DFT results

formula; case; method; remark; result
(110)-oriented Si slab terminated with one H per top atom and then given 7.2 F-for-H substitutions per nm²; recoil ejection of SiF from the surface, COM kick to SiF along the outward normal, E_recoil = 8.874 eV, 3 Si-Si bonds to slab, group's Si at depth 1.33 Å from topmost atom, A_cell = 1.25 nm², T = 0 K, one run; r2SCAN molecular dynamics; -; "gain in potential energy (at 115.29 fs) 7.34 eV; gain in potential energy (at 155.79 fs) 6.90 eV"
a-HfO2 carrying 6.7 OH nm⁻², 0.8 nm⁻² of which were then replaced by Cl; recoil ejection of HfCl from the surface, 14.72 eV of recoil energy imparted along the outward normal to the entire HfCl moiety, attached via 6 Hf–O bonds with its Hf lying 2.19 Å beneath the topmost atom, 1.19 nm² simulation cell, 0 K, single run; r2SCAN molecular dynamics; "may be off, as the trajectory didn't conserve energy well; a learned potential made the glass"; "gain in potential energy (at 14.8 fs) 1.62 eV; gain in potential energy (at 29.8 fs) 3.21 eV; gain in potential energy (at 47.8 fs) 4.34 eV; gain in potential energy (at 68.8 fs) 6.29 eV; gain in potential energy (at 88.3 fs) 7.57 eV; gain in potential energy (at 116.8 fs) 8.11 eV"